Calculated properties

Within r2SCAN, tetragonal Ni<sub>9</sub>V<sub>2</sub>Sc (P4/mmm, tetragonal) is found to have a total magnetic moment per atom of 0.00 μB/atom.
Ba3Ga2NbO9 (P-3m1) was studied in r2SCAN, where its V<sub>zz</sub> at the Ga nucleus equals -0.26 ×10²¹ V/m², its quadrupole asymmetry parameter for gallium equals 0.00, its magnitude of e²qQ/h at the Ga site equals 1.08 MHz, its highest nuclear quadrupole resonance frequency of gallium equals 0.542 MHz and its V<sub>zz</sub> at the Nb nucleus equals -0.03 ×10²¹ V/m².
Ca2CrO4Cl (Pbcm) was studied in HSE06, where its computed energy gap equals 2.29 eV.
Within r2SCAN+rVV10, SrSnO2 (Pmmn) is found to have a CBM effective mass of 0.72 mₑ.
Within r2SCAN, tetragonal Au<sub>3</sub>BaSi (P4/nmm, tetragonal) is found to have an atomic volume of 22.8 A^3/atom.
Ba2CoNpO6 (Fm-3m) was studied in r2SCAN+U, where its atomic volume equals 14.5 A^3/atom.
Within r2SCAN+rVV10, tetragonal SnMgRb<sub>2</sub>S<sub>4</sub> (I-4, tetragonal) is found to have a CBM effective mass of 0.47 mₑ.
monoclinic Au<sub>2</sub>Pd<sub>4</sub>Ti (C2/m, monoclinic) was studied in r2SCAN, where its shear modulus equals 49.9 GPa, its Young's modulus equals 137 GPa, its Poisson's ratio σ equals 0.37, its D<sub>calc</sub> equals 13.2 g/cm3, its bulk modulus (K) equals 176 GPa and its universal anisotropic index equals 1.2.
Within r2SCAN, monoclinic Al<sub>2</sub>Mo<sub>3</sub>GeSi<sub>3</sub> (C2, monoclinic) is found to have a shear modulus of 141 GPa, a Young's modulus of 341 GPa, a Poisson's ratio σ of 0.21, a D<sub>calc</sub> of 6.50 g/cm3, a bulk modulus (K) of 193 GPa and a universal anisotropic index of 0.07.
Within r2SCAN+U, monoclinic CuMnP<sub>2</sub>O<sub>8</sub> (P2<sub>1</sub>/m, monoclinic) is found to have a total magnetic moment per atom of 0.33 μB/atom.
Within r2SCAN, simple hexagonal tin is found to have a real part of the relative permittivity at 633 nm of -35 and an ε″(633 nm) of 38.
trigonal TaUCaO<sub>6</sub> (P-31c, trigonal) was studied in r2SCAN+U, where its magnetic moment on the uranium atom equals 0.90 μ_B.
orthorhombic NpOCl<sub>2</sub> (Immm, orthorhombic) was studied in r2SCAN+rVV10, where its ⟨q<sub>Bader</sub>⟩(Np) equals 2.44 e, its ⟨q<sub>Bader</sub>⟩(O) equals -1.11 e and its ⟨q<sub>Bader</sub>⟩(Cl) equals -0.67 e.
rhombohedral Ni<sub>2</sub>Ba<sub>2</sub>Si (R-3m, rhombohedral) was studied in r2SCAN+rVV10, where its lightness in the CIE L*a*b* color space equals 73, its colour parameter a* equals 2, its b* value equals 1 and its CIELAB chroma equals 2.
Within r2SCAN, tetragonal PdNb<sub>2</sub>Ta<sub>2</sub> (I4/mmm, tetragonal) is found to have a mean Ta Bader volume of 17.1 Å³, a mean Nb Bader volume of 16.7 Å³ and a mean Pd Bader volume of 19.4 Å³.
Within r2SCAN+rVV10, InAlS3 (Cmc21) is found to have a 44 component of the elastic stiffness tensor in Voigt notation of 6.4 GPa, a 55 component of the elastic stiffness tensor in Voigt notation of 31.2 GPa and a 66 component of the elastic stiffness tensor in Voigt notation of 17.3 GPa.
orthorhombic Ga<sub>2</sub>FeLa (Cmcm, orthorhombic) was studied in r2SCAN, where its maximum local spin magnetic moment μ<sub>spin</sub> within a sphere equals 2.73 μ_B.
Within r2SCAN, monoclinic Cd<sub>2</sub>SrCs<sub>2</sub>O<sub>4</sub> (C2/m, monoclinic) is found to have a formation energy per atom of -1.64 eV/atom.
Within r2SCAN, hexagonal Zn<sub>6</sub>Au<sub>4</sub>Y (P-6m2, hexagonal) is found to have a mean Y Bader volume of 16.8 Å³, a mean Au Bader volume of 23.6 Å³ and a mean Zn Bader volume of 13.5 Å³.
cubic IrCrVSi (F-43m, cubic) was studied in r2SCAN, where its 11 component of the elastic stiffness tensor in Voigt notation equals 439 GPa, its 12 component of the elastic stiffness tensor in Voigt notation equals 191 GPa and its 44 component of the elastic stiffness tensor in Voigt notation equals 105 GPa.
orthorhombic GeOCl<sub>2</sub> (Pnna, orthorhombic) was studied in r2SCAN+rVV10, where its density-of-states mass of conduction electrons equals 0.70 mₑ, its N<sub>c</sub> at room temperature equals 1.5e+19 per cm³, its splitting between the lowest and second-lowest conduction bands equals 0.19 eV, its m<sub>h</sub>* equals 11 mₑ, its hole DOS effective mass equals 18 mₑ and its N<sub>V</sub> (300 K) equals 1.9e+21 per cm³.
orthoferrite ytterbium ferrite (Pnma, orthorhombic) was studied in HSE06, where its computed energy gap equals 3.66 eV. As measured, it has an optical gap of 2.1 eV (orthorhombic).
Gd5As2O10Br (C2/m) was studied in r2SCAN shifted to the HSE06 gap, where its photon energy hν at the 1 per micron onset of direct absorption equals 4.34 eV, its computed onset–gap separation (E<sub>onset</sub> − E<sub>gap</sub>) equals 0.04 eV, its photon energy hν at the 10 per micron onset of direct absorption equals 4.52 eV, its direct contribution to the absorption coefficient at 589 nm equals 0.00 per μm and its ideal PCE at 0.5 μm absorber thickness (direct transitions only) equals 0.0 %.
orthorhombic Rh<sub>3</sub>Ca<sub>2</sub>P<sub>3</sub> (Pmmn, orthorhombic) was studied in r2SCAN, where its σ<sub>abs</sub>/V for a small spherical nanoparticle in water at λ = 400–700 nm equals 18 μm²/μm³ and its σ<sub>abs</sub>/V for a small spherical nanoparticle in water at λ = 700–1350 nm equals 5.5 μm²/μm³.
tetragonal NiNa<sub>2</sub>H<sub>4</sub> (I4/mmm, tetragonal) was studied in r2SCAN, where its computed lowest direct bandgap equals 1.40 eV.
Within r2SCAN, monoclinic Ag<sub>2</sub>MgY<sub>8</sub> (C2/m, monoclinic) is found to have a V<sub>zz</sub> at the Mg nucleus of 0.14 ×10²¹ V/m², a quadrupole asymmetry parameter for magnesium of 0.52, a magnitude of e²qQ/h at the Mg site of 0.675 MHz, a highest nuclear quadrupole resonance frequency of magnesium of 0.193 MHz, a V<sub>zz</sub> at the Ag nucleus of -9.51 ×10²¹ V/m² and a quadrupole asymmetry parameter for silver of 0.33.
rhombohedral ThOBr (R-3m, rhombohedral) was studied in r2SCAN+rVV10 shifted to the HSE06 gap, where its long-wavelength refractive index equals 2.70, its high-frequency relative permittivity equals 7.27, its refractive index at 589 nm equals 2.70, its Δn (long-wavelength limit) equals 0.262, its Δn at 589 nm equals 1.477 and its photon energy hν at the 1 per micron onset of direct absorption equals 1.44 eV.
orthorhombic CdCaLi<sub>2</sub>Sb<sub>2</sub> (Pmc2<sub>1</sub>, orthorhombic) was studied in r2SCAN, where its computed lowest direct bandgap equals 0.99 eV and its computed E<sub>gap</sub> with SO coupling equals 0.57 eV.
Within HSE06, monoclinic chromium metaphosphate (P2<sub>1</sub>/c, monoclinic) is found to have a computed energy gap of 5.34 eV.
Within r2SCAN, MgGeWO6 (P-31c) is found to have a V<sub>zz</sub> at the Mg nucleus of 0.099 ×10²¹ V/m², a quadrupole asymmetry parameter for magnesium of 0.00, a magnitude of e²qQ/h at the Mg site of 0.478 MHz, a highest nuclear quadrupole resonance frequency of magnesium of 0.143 MHz, a V<sub>zz</sub> at the Ge nucleus of 0.129 ×10²¹ V/m² and a quadrupole asymmetry parameter for germanium of 0.00.
Within r2SCAN shifted to the HSE06 gap, BaAg2SiSeS3 (Cm) is found to have a real part of the refractive index at 589 nm with the electric field 5° off the a axis of 2.41, a refractive index n<sub>b</sub> at 589 nm of 2.59 and a refractive index at 589 nm approximately along c* of 2.60.
Within r2SCAN shifted to the HSE06 gap, RbSe2IO8 (C2/m) is found to have a refractive index at 589 nm at 27° to the c axis of 1.72, a refractive index n<sub>b</sub> at 589 nm of 2.03 and a real part of the refractive index at 589 nm with the electric field 55° off the a axis of 2.06.